Computed values

amorphous In-Ga-Zn oxide (In:Ga:Zn = 2:1:3), O atom (bonded to 1 Ga and 3 Zn; 3.86 Å from the defect) at interstitial H (charge -1; as a hydroxyl; nearest metals Zn at 2.5 Å, In at 2.5 Å, Zn at 2.5 Å, Zn at 2.6 Å and In at 2.7 Å) / DFT-r2SCAN (remark: not checked against measurements; a learned potential made the glass; it may ionize in a larger cell; metals trap two of the electrons, and in HSE06 such forms are almost never as stable as charge +1; without the cell's charged background, about 0.2 eV higher per unit of positive charge; with the core hole its sign may differ) / initial-state ΔBE(O 1s) vs. the O mean in the defect-free film -0.24 eV / O 1s BE shift (initial state only, same atom, defective minus pristine) -0.20 eV